Computed values

Q: What does r²SCAN-D4/SMD//B3LYP-D4 with no outer waters give for the aqueous-phase ligand substitution [Co(H2O)6]²⁺ + C3H2O4²⁻ → [Co(C3H2O4)(H2O)4] + 2 H2O (ligand, in any protonation state: malonate) (remark: the same calculation in ωB97M-V/SMD missed its lab check; the method's mean absolute error on like measurements is 8.8 log units)?
A: The log10 of the binding constant at 25 °C is 13.6.

Q: What does ωB97M-V/SMD//B3LYP-D4 with 12 explicit outer waters give for the aqueous equilibrium [Ag(NH3)2]⁺ + NH3 ⇌ [Ag(NH3)3]⁺ (remark: this method missed its lab check; the method's mean absolute error on like measurements is 1.8 log units)?
A: The log10 of the binding constant at 25 °C is 1.8 and the standard Gibbs energy of reaction at 25 °C is -10.2 kJ/mol.

Task: estimate the ωB97M-V/SMD//B3LYP-D4 with no outer waters result for the aqueous equilibrium [Fe(C2H3O2)(H2O)5]²⁺ + C2H3O2⁻ ⇌ [Fe(C2H3O2)2(H2O)4]⁺ + H2O (ligand, in any protonation state: acetate) (remark: this method missed its lab check; the method's mean absolute error on like measurements is 8.1 log units).
Answer: log10 of the binding constant at 25 °C 11.5 and standard Gibbs energy of reaction at 25 °C -65.7 kJ/mol

Task: estimate the r²SCAN-D4/SMD//B3LYP-D4 with 12 explicit outer waters result for the reaction [RhCl5(H2O)]²⁻ + Cl⁻ ⇌ [RhCl6]³⁻ + H2O in aqueous solution (remark: the same calculation in ωB97M-V/SMD missed its lab check; the method's mean absolute error on like measurements is 1.9 log units).
Answer: log10 of the binding constant at 25 °C -6.1

Q: What does DLPNO-CCSD(T)/CBS//B3LYP-D4 plus ωB97M-V/SMD solvation with no outer waters give for the reaction [YCl(H2O)7]²⁺(aq) + Cl⁻(aq) ⇌ [YCl2(H2O)6]⁺(aq) + H2O (remark: the same calculation in ωB97M-V/SMD missed its lab check; the method's mean absolute error on like measurements is 9.5 log units)?
A: The log10 of the binding constant at 25 °C is 6.2.

Task: estimate the ωB97M-V/SMD//B3LYP-D4 with no outer waters result for the aqueous equilibrium [Cu(H2O)6]²⁺ + C6H5O⁻ ⇌ [Cu(C6H5O)(H2O)5]⁺ + H2O (ligand, in any protonation state: phenolate) (remark: this method missed its lab check; the method's mean absolute error on like measurements is 8.1 log units).
Answer: log10 of the binding constant at 25 °C 11.9 and standard Gibbs energy of reaction at 25 °C -68.2 kJ/mol

Q: What does ωB97M-V/C-PCM//B3LYP-D4 with no outer waters give for the aqueous equilibrium [HfF5(H2O)2]⁻ + F⁻ ⇌ [HfF6]²⁻ + 2 H2O (remark: the same calculation in ωB97M-V/SMD missed its lab check)?
A: The log10 of the binding constant at 25 °C is 20.0.

Task: estimate the ωB97M-V/SMD//B3LYP-D4 with 12 explicit outer waters result for the aqueous equilibrium [Sr(H2O)9]²⁺ + C4H4O6²⁻ ⇌ [Sr(C4H4O6)(H2O)6] + 3 H2O (ligand, in any protonation state: L-tartrate) (remark: this method missed its lab check; the method's mean absolute error on like measurements is 1.8 log units).
Answer: log10 of the binding constant at 25 °C -0.9 and standard Gibbs energy of reaction at 25 °C 5.0 kJ/mol

Q: What does LC-ωPBE-D3(BJ)/SMD//B3LYP-D4 with no outer waters give for the formation of [Al(NH2OH)(H2O)5]³⁺ from [Al(H2O)6]³⁺ and NH2OH in water with loss of H2O (ligand, in any protonation state: hydroxylamine) (remark: the same calculation in ωB97M-V/SMD missed its lab check; the method's mean absolute error on like measurements is 8.8 log units)?
A: The log10 of the binding constant at 25 °C is 5.8.

Q: What does ωB97M-V/SMD//B3LYP-D4 with 12 explicit outer waters give for the ligand exchange [Cu(H2O)4]⁺ + C2H3N → [Cu(C2H3N)(H2O)3]⁺ + H2O in water (ligand, in any protonation state: acetonitrile) (remark: this method missed its lab check; the method's mean absolute error on like measurements is 1.8 log units)?
A: The log10 of the binding constant at 25 °C is 4.5 and the standard Gibbs energy of reaction at 25 °C is -25.5 kJ/mol.

Q: What does DLPNO-CCSD(T)/CBS//B3LYP-D4 plus ωB97M-V/SMD solvation with no outer waters give for the binding of F⁻ to [GeF4(H2O)2] in water to give [GeF5(H2O)]⁻ and H2O (remark: the same calculation in ωB97M-V/SMD missed its lab check; the method's mean absolute error on like measurements is 9.5 log units)?
A: The log10 of the binding constant at 25 °C is 22.1.

Task: estimate the ωB97M-V/SMD//B3LYP-D4 with 12 explicit outer waters result for the binding of NO3⁻ to [Cu(NO3)(H2O)3] in water to give [Cu(NO3)2(H2O)2]⁻ and H2O (ligand, in any protonation state: nitrate) (remark: this method missed its lab check; the method's mean absolute error on like measurements is 1.8 log units).
Answer: log10 of the binding constant at 25 °C 0.2 and standard Gibbs energy of reaction at 25 °C -1.0 kJ/mol

Q: What does ωB97M-V/SMD//B3LYP-D4 with 12 explicit outer waters plus a DLPNO-CCSD(T) correction found without them give for the aqueous equilibrium [Al(C2H3O2)2(H2O)4]⁺ + C2H3O2⁻ ⇌ [Al(C2H3O2)3(H2O)3] + H2O (ligand, in any protonation state: acetate) (remark: the same calculation in ωB97M-V/SMD missed its lab check; the method's mean absolute error on like measurements is 2.3 log units)?
A: The log10 of the binding constant at 25 °C is 0.0.

Task: estimate the PBE0-D3(BJ)/SMD//B3LYP-D4 with no outer waters result for the complexation equilibrium [Mn(H2O)6]²⁺(aq) + C6H5O7³⁻(aq) ⇌ [Mn(C6H5O7)(H2O)4]⁻(aq) + 2 H2O (ligand, in any protonation state: citrate) (remark: the same calculation in ωB97M-V/SMD missed its lab check; the method's mean absolute error on like measurements is 8.8 log units).
Answer: log10 of the binding constant at 25 °C 15.1

Q: What does r²SCAN-D4/SMD//B3LYP-D4 with 12 explicit outer waters give for the aqueous equilibrium [Y(H2O)8]³⁺ + C5H7O2⁻ ⇌ [Y(C5H7O2)(H2O)6]²⁺ + 2 H2O (ligand, in any protonation state: acetylacetonate) (remark: the same calculation in ωB97M-V/SMD missed its lab check; the method's mean absolute error on like measurements is 1.9 log units)?
A: The log10 of the binding constant at 25 °C is 8.4.

Task: estimate the ωB97M-V/SMD//B3LYP-D4 with no outer waters result for the complexation equilibrium [Ni(H2O)6]²⁺(aq) + C6H5O7³⁻(aq) ⇌ [Ni(C6H5O7)(H2O)3]⁻(aq) + 3 H2O (ligand, in any protonation state: citrate) (remark: this method missed its lab check; the method's mean absolute error on like measurements is 8.1 log units).
Answer: log10 of the binding constant at 25 °C 22.2 and standard Gibbs energy of reaction at 25 °C -126.5 kJ/mol